At the revTPSS level, WSnPtS6 (space group P3m1) (remark: doubtful: it includes the strain energy of another functional's geometry) shows an E_f of -0.4 eV/atom.

According to HSE, IrPd8 (space group I4/mmm) has an E_f of 0.1 eV/atom.

At the r²SCAN+rVV10 level, HfTe2 (space group P6_3/mmc) (remark: doubtful: it includes the strain energy of another functional's geometry) shows an E_f of -0.8 eV/atom.

According to rSCAN, Hf2TiRu (space group P4/mmm) has an E_f of -0.4 eV/atom.

According to PET-OMat-S (machine-learned potential), MnFe8Co3Ni4 (space group P4mm) has an E_f of 0.0 eV/atom.

At the DFT-LDA level, CdI2-type NiO2 (started as C2/m) shows an E_f of -1.0 eV/atom.

According to PET-OMat-S (machine-learned potential), Ag2Li2TiS4 (space group Aem2) has an E_f of -0.9 eV/atom.

According to rSCAN, InGa3PSb3 (space group P3m1) (remark: doubtful: it includes the strain energy of another functional's geometry) has an E_f of -0.2 eV/atom.

According to r²SCAN, MoZrN2 (space group P-6m2) has an E_f of -1.0 eV/atom.

At the optPBE-vdW level, TiInF6 (space group R-3m) shows an E_f of -2.9 eV/atom.

At the DFT-LDA level, K2CaH4 (space group I4/mmm) (remark: doubtful: it includes the strain energy of another functional's geometry) shows an E_f of -0.4 eV/atom.

According to PBEsol+D3(BJ)-ATM, CaOF (space group C2/m) has an E_f of -3.1 eV/atom.

According to LAK, Ba3Sc2Cu2O5S2 (space group I4/mmm) (remark: doubtful: it includes the strain energy of another functional's geometry) has an E_f of -2.7 eV/atom.

At the BEEF-vdW level, Ba2Ca2LiZn (space group Amm2) (remark: doubtful: it includes the strain energy of another functional's geometry) shows an E_f of -0.1 eV/atom.

At the SevenNet-0 (machine-learned potential) level, PbOsF6 (space group R-3m) shows an E_f of -1.9 eV/atom.

According to HSE, ZrFe2Sn (space group Fm-3m) (remark: doubtful: it includes the strain energy of another functional's geometry) has an E_f of 0.2 eV/atom.

According to LAK, Zr2Al2C3 (space group C2/m) (remark: doubtful: it includes the strain energy of another functional's geometry) has an E_f of -0.4 eV/atom.

At the DFT-LDA level, BeMg2Se2Te (space group P3m1) (remark: doubtful: it includes the strain energy of another functional's geometry) shows an E_f of -0.9 eV/atom.

At the r²SCAN+rVV10 level, W2Mo3Ni (space group Pmmm) shows an E_f of 0.4 eV/atom.

At the HSE level, PbZn4S5 (space group I4/mmm) (remark: doubtful: it includes the strain energy of another functional's geometry) shows an E_f of -0.5 eV/atom.

According to GGA-PBEsol, Ba4SSe3 (space group R-3m) has an E_f of -2.1 eV/atom.

At the rev-vdW-DF2 level, SiCN2 (space group Pmn2_1) shows an E_f of -0.1 eV/atom.

According to r²SCAN, Mn4GaGe3 (space group R3) (remark: doubtful: it includes the strain energy of another functional's geometry) has an E_f of -0.1 eV/atom.

According to HSE, Nb2Sn3Ge (space group Fdd2) has an E_f of -0.2 eV/atom.